crystal	space group	system	functional	remark	formation energy [eV]
Cs2PbF6	#164	neutral native Pb interstitial (Pb_{i}), vs. pure elements, 27 atoms/cell	vdW-DF-cx	doubtful: it includes the strain energy of another functional's geometry	-1.1
Y4InS2	P21/m	neutral Y vacancy (4-fold site), 28-atom cell, from the pure elements	BEEF-vdW	doubtful: it includes the strain energy of another functional's geometry	2.1
Ag6Al5	Cm	neutral Ag vacancy (site 1 of 6), 33-atom cell, Al-rich	DFT-PBEsol	-	0.6
Ta2Mo	#164	neutral C interstitial (C_{i}), Ta-rich limit, 36-atom supercell	DFT-r2SCAN	-	-0.6
Li2SrAsH	#63	neutral native Li interstitial (Li_{i}), vs. pure elements, 40 atoms/cell	r2SCAN+rVV10	doubtful: it includes the strain energy of another functional's geometry	1.9
Ag2Cu3NiSn2	Pmm2	neutral Cu-on-Sn antisite (site 1 of 2), 32-atom cell, from the pure elements	DFT (LDA)	doubtful: it includes the strain energy of another functional's geometry	1.1
ordered W0.75Mo0.25S1.5Te0.5	#156	neutral vacancy on the Te sublattice (V_{Te}) (next to 3 W), vs. pure elements, 36 atoms/cell	r2SCAN+rVV10	-	1.5
Zr2GaSb3	#115	neutral vacancy on the Sb sublattice (V_{Sb}) (9-fold site), vs. pure elements, 24 atoms/cell	DFT (LDA)	doubtful: it includes the strain energy of another functional's geometry	3.3
MnPt2Se6	-	neutral vacancy on the Pt sublattice (V_{Pt}) in a sheet, vs. pure elements, 27 atoms/cell	r2SCAN+rVV10	doubtful: it includes the strain energy of another functional's geometry	3.2
ordered InP0.5As0.5	#25	neutral vacancy on the In sublattice (V_{In}) (site 3 of 5), vs. pure elements, 32 atoms/cell	MACE-MPA-0 (machine-learned potential)	-	2.5
In3N2P	#1	neutral native P interstitial (P_{i}), vs. pure elements, 24 atoms/cell	DFT-PBEsol	doubtful: it includes the strain energy of another functional's geometry	2.4
AgAlSiTe4	#82	neutral Al-on-Si antisite (Al_{Si}), vs. pure elements, 35 atoms/cell	DFT-r2SCAN	-	-0.5
Ga7PAs2Sb4	Imm2	neutral Sb vacancy (site 4 of 4), 28-atom cell, from the pure elements	TPSS	doubtful: it includes the strain energy of another functional's geometry	2.1
V5Ga2C3	#166	neutral vanadium-on-Ga antisite, vs. pure elements, 40 atoms/cell	DFT-PBEsol	-	1.3
MgLaCuZn	F-43m	neutral Zn-on-Mg antisite, 32-atom cell, from the pure elements	r2SCAN+rVV10+SOC	-	0.3
Pd5SnGe	P4/mmm	neutral Sn-on-Pd antisite (12-fold site), 28-atom cell, from the pure elements	PET-OMat-S (machine-learned potential)	-	1.4